Calculated properties

1. zinc indium tantalum oxide Zn₂InTaO₆ (R3, No. 146): DD-r2SCANH with spin-orbit coupling theoretical band gap 5.51 eV